DFT results

Within GGA-PBEsol, rhombohedral TlInP2 (space group R3m) is found to have a cell volume per atom of 26.2 Å3/atom.
CsLiTa2O6 (space group Fm-3m) was studied in MACE-MPA-0 (machine-learned potential), where its bulk modulus B equals 178 GPa.
rhombohedral CdZn2Ga2O6 (space group R3m) was studied in GGA-PBE, where its electron effective mass m* equals 0.14 m_e.
Within PET-MAD-S 1.6 (machine-learned potential), HfTi3O8 (space group C222) (at 8 GPa) is found to have a cell volume per atom of 11.5 Å3/atom.
Within DFT-LDA, tetragonal Sr2ZrSnO6 (space group I4/m) (remark: doubtful) is found to have a harmonic average of the effective mass of holes over crystal directions of 2.347 m_e.
tetragonal AlPO4 (space group I-4) was studied in AM05, where its calculated direct band gap equals 6.190 eV.
orthorhombic La3FeAl2O9 (space group Cmmm) was studied in DFT-LDA, where its total magnetic moment per atom equals 0.09 μ_B/atom.
tetragonal TiZrCN (space group P4/mmm) (-1.5% uniaxial strain along [100]) was studied in GGA-PBEsol (remark: without LO-TO splitting), where its highest Γ-point phonon frequency equals 632 cm^-1.
tetragonal Ni7Au (space group P4/mmm) (-1.5% biaxial strain in the (001) plane) was studied in GGA-PBE, where its N(E) within ~0.2 eV of EF equals 1.745 states/eV per atom, its spin polarization near the Fermi level equals -79.45 %, its largest atomic spin magnetic moment equals 0.667 μ_B, its energy relative to the unstrained structure equals 3.262 meV/atom and its mean in-plane stress σ∥ (positive = tensile) equals -2.961 GPa.
Within revTPSS, tetragonal Ta2VC3 (space group I4/mmm) (+1.5% biaxial strain in the (001) plane) is found to have a cell volume per atom of 10.7 Å3/atom.
Within MACE-MPA-0 (machine-learned potential), cubic Ba2ZnTeO6 (space group Fm-3m) is found to have a wavenumber of the lowest-lying optical phonon at the Brillouin zone centre (negative if imaginary) of 110.8 cm^-1.
monoclinic Hf6CN3 (space group Pm) was studied in GGA-PBEsol, where its ΔHf equals -1.46 eV atom⁻¹.